First-principles data

Within DD-RSH-CAM, a tantalum substitutional on silicon in tetragonal zirconium silicate (I4₁/amd) (remark: this method missed its lab check on levels) is found to have a zero phonon line (hole capture at charge 0) of 6.13 eV, a relaxation energy (hole capture at charge 0) of 1.37 eV, a mean phonon energy (hole capture at charge 0) of 77 meV, a lower bound on the Huang Rhys factor (hole capture at charge 0) of 17.8, a classical barrier to nonradiative capture (hole capture at charge 0) of 4.15 eV and an emission peak if radiative (hole capture at charge 0) of 4.77 eV. Within r2SCAN with HSE06 band edges, a niobium substitutional on aluminum in YAG (YAG) (Ia3̄d) (site 16a, first coordination shell 6 × O, average site–O distance 1.92 Å) is found to have a zero phonon line (hole capture at charge +1) of 3.94 eV, a relaxation energy (hole capture at charge +1) of 1.17 eV, a mean phonon energy (hole capture at charge +1) of 83 meV, a lower bound on the Huang Rhys factor (hole capture at charge +1) of 14.1, a classical barrier to nonradiative capture (hole capture at charge +1) of 1.64 eV and an emission width at 300 K (hole capture at charge +1) of 0.76 eV. An interstitial titanium atom in cubic InAl₃As₄ (P4̄3m) (ordered alloy) was studied in r2SCAN with HSE06 band edges (remark: a lower state may be missing), where its zero phonon line (electron capture at charge +2) equals 1.47 eV, its relaxation energy (electron capture at charge +2) equals 0.13 eV, its mean phonon energy (electron capture at charge +2) equals 34 meV, its lower bound on the Huang Rhys factor (electron capture at charge +2) equals 3.7, its classical barrier to nonradiative capture (electron capture at charge +2) equals 3.53 eV and its emission width at 300 K (electron capture at charge +2) equals 0.20 eV. An iridium substitutional on aluminum in cubic Ga₇AlAs₈ (F4̄3m) (ordered alloy) was studied in r2SCAN with HSE06 band edges (remark: a lower state may be missing), where its zero phonon line (electron capture at charge +1) equals 0.80 eV. Within HSE06, a chromium substitutional on cadmium in cubic Mg₃CdTe₄ (P4̄3m) (ordered alloy) (remark: this method missed its lab check on levels) is found to have a zero phonon line (hole capture at charge -1) of 1.88 eV, a relaxation energy (hole capture at charge -1) of 0.24 eV, a mean phonon energy (hole capture at charge -1) of 26 meV, a lower bound on the Huang Rhys factor (hole capture at charge -1) of 9.0, a classical barrier to nonradiative capture (hole capture at charge -1) of 2.86 eV and an emission peak if radiative (hole capture at charge -1) of 1.64 eV. A silver substitutional on boron in monoclinic Al₇BN₈ (Cm) (ordered alloy) was studied in r2SCAN with HSE06 band edges, where its zero phonon line (electron capture at charge -1) equals 2.82 eV, its relaxation energy (electron capture at charge -1) equals 0.60 eV, its mean phonon energy (electron capture at charge -1) equals 77 meV, its lower bound on the Huang Rhys factor (electron capture at charge -1) equals 7.7, its classical barrier to nonradiative capture (electron capture at charge -1) equals 2.08 eV and its emission width at 300 K (electron capture at charge -1) equals 0.53 eV. Within DD-RSH-CAM, interstitial Co in HfSiO4 (I41/amd) (remark: a lower state may be missing; this method missed its lab check on levels) is found to have a zero phonon line (hole capture at charge +1) of 5.27 eV, a relaxation energy (hole capture at charge +1) of 1.19 eV, a mean phonon energy (hole capture at charge +1) of 73 meV, a lower bound on the Huang Rhys factor (hole capture at charge +1) of 16.3, a classical barrier to nonradiative capture (hole capture at charge +1) of 3.51 eV and an emission peak if radiative (hole capture at charge +1) of 4.08 eV. A gadolinium substitutional on barium in tetragonal perovskite barium titanate was studied in DD-RSH-CAM (remark: the perfect host is probably unstable at 0 K; this method missed its lab check on levels), where its zero phonon line (hole capture at charge 0) equals 3.67 eV, its relaxation energy (hole capture at charge 0) equals 1.07 eV, its mean phonon energy (hole capture at charge 0) equals 84 meV, its lower bound on the Huang Rhys factor (hole capture at charge 0) equals 12.7, its classical barrier to nonradiative capture (hole capture at charge 0) equals 1.57 eV and its emission peak if radiative (hole capture at charge 0) equals 2.59 eV. Within HSE06, Pt on Zn's site in MgZn3Se4 (P-43m) (an ordered alloy) is found to have a zero phonon line (hole capture at charge -1) of 1.62 eV, a relaxation energy (hole capture at charge -1) of 0.77 eV, a mean phonon energy (hole capture at charge -1) of 16 meV, a lower bound on the Huang Rhys factor (hole capture at charge -1) of 48.1, a classical barrier to nonradiative capture (hole capture at charge -1) of 0.23 eV and an emission peak if radiative (hole capture at charge -1) of 0.85 eV.